DFT results

| formula | space group | case | functional | remark | Fermi level above the bulk VBM at which the defect in the bulk changes between charge states +1 and 0 [eV] | Fermi level above the bulk VBM at which the defect in the bulk changes between charge states 0 and -1 [eV] |
|---|---|---|---|---|---|---|
| GaP (gallium phosphide) | F-43m, no. 216 | Cu interstitial at the P-core Lomer dislocation, Burgers vector 1/2⟨110⟩, line along ⟨110⟩, glide plane (001), core structure: 5/7 ring, one defect per 15.4 Å of line | r2SCAN meta-GGA | not checked against measurements; the crystal between the cell's cores is strongly sheared | 1.69 | 1.70 |
| Si | Fd-3m | interstitial La at the perfect 60° dislocation, Burgers vector 1/2⟨110⟩, line along ⟨110⟩, glide plane (111), core structure: glide set, with a 5/7 ring and its core atoms paired along the line, one defect per 15.4 Å of line | r2SCAN meta-GGA | not checked against measurements | 0.43 | 0.70 |